Crystal  System  Functional  Remark  C_Q(⁶⁷Zn) [MHz]  Asymmetry ηQ of the quadrupole coupling tensor
amorphous In-Ga-Zn oxide (In:Ga:Zn = 5:1:3)  Zn atom (bonded to 4 O; to 5 O without the defect; 3.33 Å from the defect) at interstitial H (charge -1; as a hydroxyl; nearest metals Ga at 2.3 Å, Zn at 2.4 Å, In at 2.7 Å, Zn at 2.8 Å and In at 2.9 Å)  DFT (r2SCAN)  such values missed their lab check; a learned potential made the glass; it may ionize in a larger cell; metals trap two of the electrons, and in HSE06 such forms are almost never as stable as charge +1; includes a lasting rearrangement of the glass  -30.1  0.81